Mg$_5$ZnO$_6$ (R32, No. 155) by DFT-HSE06 -> calculated largest eigenvalue gap in the neighborhood of the Fermi level 4.473 eV, calculated occupied-unoccupied gap 4.473 eV
InClBr2 (P1), Se substituting for Cl (site 2 of 2), 1 in 8 by HSE06+D3(BJ) (remark: doubtful) -> calculated largest eigenvalue gap in the neighborhood of the Fermi level 1.872 eV
MgCd$_7$S$_4$Se$_4$ (P1, No. 1) by B3PW91 -> calculated largest eigenvalue gap in the neighborhood of the Fermi level 2.291 eV, calculated occupied-unoccupied gap 2.291 eV
Ca$_2$Al$_2$Se$_5$ (P$\bar{3}$m1, No. 164), V$_\text{Se}$ (q = 0) defect (6-fold site), supercell size: 36 atoms by rev-vdW-DF2 -> calculated largest eigenvalue gap in the neighborhood of the Fermi level 0.729 eV, calculated occupied-unoccupied gap 0.000 eV